1. Sc-terminated ScSi(010) surface with one Sc atom at 2.6 Å depth replaced by O, axes c < a < b, O relaxes off the site: rev-vdW-DF2 perpendicular height of oxygen measured from the outermost atoms of the clean surface -3.30 Å, off-centre displacement of the oxygen atom 2.15 Å, shortest O–Si distance 1.84 Å, shortest O–Sc distance 2.09 Å, Bader charge on O -1.46 e, maximum host-atom displacement 0.31 Å
2. MoH2Cp2 adsorbed on Mo(110) precovered with 11.4 NH per nm², 1.75 nm² cell: r²SCAN+rVV10//rev-vdW-DF2 (remark: the same calculation in rev-vdW-DF2 missed its lab check on clean surfaces; it may split as it lands) surface binding energy of the adsorbate, Eb (negative if bound) -0.94 eV
3. a-GaZnO (Ga:Zn = 5:1), O vacancy holding two H (charge +1; as H2; the missing O was bonded to 3 Ga; nearest metals Ga at 1.7 Å, Ga at 2.6 Å, Ga at 2.8 Å, Ga at 2.9 Å and Ga at 3.4 Å): r²SCAN (remark: not checked against measurements; a learned potential made the glass; this form is never the stable one in HSE06) standard deviation of the full EPR spectrum due to In, Ga and H hyperfine splittings 161.5 mT, overall ESR hyperfine broadening from In, Ga and H nuclei (standard deviation σ, single dominant nucleus excluded) 4.7 mT, spin participation ratio (as a fraction of a cell of about 170 atoms) 0.018
4. adsorbed SiI2 on the Si-terminated (011) facet of IrSi (axes chosen so that b < a < c): rev-vdW-DF2 (remark: this method missed its lab check on binding energies) adsorption Gibbs free energy ΔG_ads(T, p) at T = 200 °C and p = 10 Pa, harmonic approximation -1.94 eV, adsorption Gibbs free energy ΔG_ads(T, p) at T = 300 °C and p = 10 Pa, harmonic approximation -1.67 eV, adsorption Gibbs free energy ΔG_ads(T, p) at T = 400 °C and p = 10 Pa, harmonic approximation -1.40 eV